DFT results

* Ti substituting for Al at the coincidence interface of Al3Sc(111) with two sheets of graphene, most stable site, one solute atom per 0.87 nm², matched at 3:16 surface cells, rotated by 30°, graphene strained by 1.8% and 1.8%: r²SCAN+rVV10 (remark: an idealized interface, with no sites tried inside the graphene) shortest Ti-Al distance from the solute 2.85 Å, shortest Ti-Sc distance from the solute 2.88 Å, Bader charge of the Ti solute 0.68 e, Hirshfeld spin moment of the Ti solute 1.22 μB, Voronoi polyhedral volume of the Ti solute atom 17.2 Å³
* Sn–O bond cleavage in Sn(OH)2F-OSn(OH)3 (a cluster model of SnO2) by OH⁻ in aqueous solution, explicit solvation by 3 extra waters, 1 molar etchant, hydrolytic mechanism: ωB97M-V/SMD//B3LYP-D4 (remark: this method missed its lab check; includes the metal's uptake of water; the metal may hold too few waters; forms with a further bridge, which can be much lower, were left out) free energy of the pre-reaction complex with respect to the isolated reactants at 25 °C -178.6 kJ mol⁻¹, ΔG‡ (Sn–O cleavage, 25 °C, vs. separated reactants) -131.1 kJ mol⁻¹
* bare monoclinic-phase ZrO2 (-111) substrate, surface Zr atom (bonded to 6 O, and to F of the adsorbate; 1.4 Å below the adsorbate-free surface's top heavy atom; one of 2 alike) beside intact adsorbed SiF4, adsorbed at an areal density of 0.75/nm²: r²SCAN ΔSCF on r²SCAN+rVV10 geometries (remark: its lab check passed, but had no case like this; at best metastable, as a reacted form is lower; less sure for a transition metal in a compound) binding energy offset of the zirconium 3d5/2 photoemission peak from the substrate's own peak 0.18 eV, initial-state contribution to the Zr 3d5/2 core-level shift relative to the substrate peak 0.08 eV, relaxation contribution to the Zr 3d5/2 chemical shift with respect to the substrate peak 0.10 eV
* amorphous GaZnO_x (Ga/Zn = 1/5), O atom (bonded to 4 Zn; 3.09 Å from the defect) at interstitial H (charge -1; as a hydroxyl; nearest metals Zn at 2.4 Å, Zn at 2.6 Å, Zn at 2.7 Å, Zn at 2.7 Å and Zn at 2.7 Å): DFT (r2SCAN) (remark: such values missed their lab check; a learned potential made the glass; metals trap two of the electrons, and in HSE06 such forms are almost never as stable as charge +1; includes a lasting rearrangement of the glass) electric quadrupole coupling constant C_Q of the O-17 nucleus -2.41 MHz, η_Q 0.14